DFT results

HSE06-D3(BJ)//r2SCAN+rVV10 with a ωB97M-V cluster correction run on (101) face of α-cristobalite (SiO₂) bearing 4.9 single silanols (≡Si–OH) per square nanometre, reaction O-H* + BMe3 → O-BMe2* + CH4 (first ligand exchange), periodic cell with a 1.63 nm² cross section (remark: not checked against measurements) finished: reactant adsorption energy (negative if bound) = -0.42 eV, reaction energy from separated reactants to separated products = -1.58 eV, reaction energy from isolated reactants to adsorbed products (before desorption) = -1.73 eV, E_des of the gas-phase product = 0.14 eV